DFT results

Within DFT (r2SCAN), a thin (010)-oriented layer of sodium metagallate (thickness ≈ 7 Å, Cu substituted for the outermost Na) is found to have an ionization energy of 5.80 eV.
Within hybrid DFT (HSE06), a GaSiO3(11-20) slab (P-31m) (slab thickness = 4.7 Å) (remark: doubtful: the cells may differ in a second way, such as a distortion that only some of them made, so their differences needn't come from the stated change) is found to have an ionization energy of 7.87 eV.
A sheet of In2S3 was studied in r2SCAN+D4, where its ionization energy equals 7.08 eV.
Within DFT (r2SCAN), a 2D sheet of TiP2O6F2 (P-3) (layer count 1) is found to have an ionization energy of 8.74 eV.
A 2D sheet of Zr2HfS6 (P-31m) (3-layer stack) was studied in HSEsol, where its ionization energy equals 7.03 eV.
The (010) surface of ScIn4N5 (Cm) (5.3 Å film) was studied in r2SCAN+D3(BJ)-ATM, where its ionization energy equals 4.80 eV.
Within HSEsol, the (100) surface of SnGe4Si (I-4m2) (8.2 Å film, hydrogen-capped) is found to have an ionization energy of 4.67 eV.
The (110) surface of BaCa3Se4 (P4/mmm) (12.2 Å film) was studied in DFT (PBEsol), where its ionization energy equals 4.32 eV.